Compound, Space group, Method, Average DOS within approximately ±0.4 eV of the Fermi level [states/eV per atom]
HfNb₂Pd₁₅Si₃, "Cmmm, #65", r²SCAN+SOC, 0.590